Computed values

CsCaIBr2 [I4/mcm] by r2SCAN0 → net moment 0.0 μB per atom
ZrCuAgTe₃ [C2/m] by r2SCAN+rVV10 → net moment 0.0 μB per atom
Nb₂₀GdLaLi₂O₃₂ [P1] by DFT (r2SCAN) (remark: the magnetic order is undecided) → net moment 0.1 μB per atom
HfCl₂ [P6₃/mmc] by r2SCAN+rVV10 → net moment 0.0 μB per atom